Ta2Co2GaSb (space group I-42d) (at 600 K) was studied in r²SCAN, where its percentage ratio of third-order to harmonic forces under classical thermal sampling equals 16, its % of heat-carrying phonon scattering from 4ph processes equals 4 and its percentage contribution of tunneling to thermal conductivity equals 3. Within r²SCAN+rVV10, Cd4Te3S (space group Pmm2) (at 300 K) is found to have a percentage ratio of third-order to harmonic forces under classical thermal sampling of 24, a % of heat-carrying phonon scattering from 4ph processes of 29 and a percentage contribution of tunneling to thermal conductivity of 3. Na2O6Pt2Zn (space group C2/m) (temp. 300 K) was studied in r²SCAN, where its percentage ratio of third-order to harmonic forces under classical thermal sampling equals 14, its % of heat-carrying phonon scattering from 4ph processes equals 8 and its percentage contribution of tunneling to thermal conductivity equals 4. Within r²SCAN, MoO7TeZn2 (space group P2_1) (temp. 300 K) is found to have a percentage ratio of third-order to harmonic forces under classical thermal sampling of 15, a % of heat-carrying phonon scattering from 4ph processes of 16 and a percentage contribution of tunneling to thermal conductivity of 26. B2BaF2O6Zn3 (space group P-3) (temp. 300 K) was studied in r²SCAN, where its percentage ratio of third-order to harmonic forces under classical thermal sampling equals 16, its % of heat-carrying phonon scattering from 4ph processes equals 9 and its percentage contribution of tunneling to thermal conductivity equals 17. BiO6RuSr2 (space group P2_1/c) (temp. 300 K) was studied in r²SCAN, where its percentage ratio of third-order to harmonic forces under classical thermal sampling equals 18, its % of heat-carrying phonon scattering from 4ph processes equals 18 and its percentage contribution of tunneling to thermal conductivity equals 42. AlLa3MgS7 (space group P6_3) (temp. 300 K) was studied in r²SCAN, where its percentage ratio of third-order to harmonic forces under classical thermal sampling equals 17, its % of heat-carrying phonon scattering from 4ph processes equals 6 and its percentage contribution of tunneling to thermal conductivity equals 11. Within r²SCAN+rVV10, ordered GeSe0.5S0.5 (space group P2_1/m) (temp. 300 K) is found to have a percentage ratio of third-order to harmonic forces under classical thermal sampling of 19, a % of heat-carrying phonon scattering from 4ph processes of 10 and a percentage contribution of tunneling to thermal conductivity of 2. Ba2HfTiO6 (space group P4mm) (at 300 K) was studied in r²SCAN, where its percentage ratio of third-order to harmonic forces under classical thermal sampling equals 14, its % of heat-carrying phonon scattering from 4ph processes equals 7 and its percentage contribution of tunneling to thermal conductivity equals 5. Zn3GaRhO6 (space group R3m) (at 600 K) was studied in r²SCAN, where its percentage ratio of third-order to harmonic forces under classical thermal sampling equals 24, its % of heat-carrying phonon scattering from 4ph processes equals 15 and its percentage contribution of tunneling to thermal conductivity equals 3. Ba2ZnSc(BO3)3 (space group P-1) (at 300 K) was studied in r²SCAN, where its percentage ratio of third-order to harmonic forces under classical thermal sampling equals 14, its % of heat-carrying phonon scattering from 4ph processes equals 8 and its percentage contribution of tunneling to thermal conductivity equals 14. Within r²SCAN+U, BiFeMg2O6 (space group R3) (temp. 300 K) is found to have a percentage ratio of third-order to harmonic forces under classical thermal sampling of 15, a % of heat-carrying phonon scattering from 4ph processes of 3 and a percentage contribution of tunneling to thermal conductivity of 3. scandium sesquisulfide (space group C2/c) (temp. 300 K) was studied in r²SCAN, where its percentage ratio of third-order to harmonic forces under classical thermal sampling equals 17, its % of heat-carrying phonon scattering from 4ph processes equals 5 and its percentage contribution of tunneling to thermal conductivity equals 5. Within r²SCAN+U, Mn3O12P3Sr (space group Imma) (temp. 600 K) is found to have a percentage ratio of third-order to harmonic forces under classical thermal sampling of 20, a % of heat-carrying phonon scattering from 4ph processes of 13 and a percentage contribution of tunneling to thermal conductivity of 28. iron trialuminide (space group P4_2/mnm) (temp. 300 K) was studied in r²SCAN, where its percentage ratio of third-order to harmonic forces under classical thermal sampling equals 13, its % of heat-carrying phonon scattering from 4ph processes equals 6 and its percentage contribution of tunneling to thermal conductivity equals 4. CoO4Sb2 (space group P4_2/m) (temp. 300 K) was studied in r²SCAN+U, where its percentage ratio of third-order to harmonic forces under classical thermal sampling equals 17, its % of heat-carrying phonon scattering from 4ph processes equals 21 and its percentage contribution of tunneling to thermal conductivity equals 14. Ba3MoO9Rh2 (space group P6_3/mmc) (temp. 600 K) was studied in r²SCAN, where its percentage ratio of third-order to harmonic forces under classical thermal sampling equals 20, its % of heat-carrying phonon scattering from 4ph processes equals 13 and its percentage contribution of tunneling to thermal conductivity equals 22. Within r²SCAN, B2HfO6Sr (space group R-3) (temp. 600 K) is found to have a percentage ratio of third-order to harmonic forces under classical thermal sampling of 19, a % of heat-carrying phonon scattering from 4ph processes of 15 and a percentage contribution of tunneling to thermal conductivity of 16. disilicon tritelluride (space group P-31m) (temp. 600 K) was studied in r²SCAN+rVV10, where its percentage ratio of third-order to harmonic forces under classical thermal sampling equals 27, its % of heat-carrying phonon scattering from 4ph processes equals 9 and its percentage contribution of tunneling to thermal conductivity equals 12. Within r²SCAN+U, Mg4NiO5 (space group C2/m) (at 600 K) is found to have a percentage ratio of third-order to harmonic forces under classical thermal sampling of 19, a % of heat-carrying phonon scattering from 4ph processes of 13 and a percentage contribution of tunneling to thermal conductivity of 8. UP2S7 (space group Fddd) (at 600 K) was studied in r²SCAN+rVV10, where its percentage ratio of third-order to harmonic forces under classical thermal sampling equals 23, its % of heat-carrying phonon scattering from 4ph processes equals 13 and its percentage contribution of tunneling to thermal conductivity equals 21. Within r²SCAN+U, Cr2O6ScV (space group R3) (temp. 600 K) is found to have a percentage ratio of third-order to harmonic forces under classical thermal sampling of 20, a % of heat-carrying phonon scattering from 4ph processes of 5 and a percentage contribution of tunneling to thermal conductivity of 7. Sr3BiP (space group Pnma) (at 300 K) was studied in r²SCAN+rVV10, where its percentage ratio of third-order to harmonic forces under classical thermal sampling equals 20, its % of heat-carrying phonon scattering from 4ph processes equals 14 and its percentage contribution of tunneling to thermal conductivity equals 14. Within r²SCAN+rVV10, MnSe4Te (space group C2/m) (temp. 300 K) is found to have a percentage ratio of third-order to harmonic forces under classical thermal sampling of 19, a % of heat-carrying phonon scattering from 4ph processes of 7 and a percentage contribution of tunneling to thermal conductivity of 2.